DFT results

HSE06 hybrid DFT gives the (010) PbS2Sn surface (Pmmn, no. 59) (d_slab = 11.7 Å) a calculated bandgap of 1.49 eV. As measured, bulk PbS2Sn (Pnma) has an optical gap of 1.05 eV.

EV93 gives the (100) GeLaNPd surface (P4/nmm, no. 129) (d_slab = 3.9 Å) (remark: doubtful: so small a gap may close between the k-points) a calculated bandgap of 0.04 eV.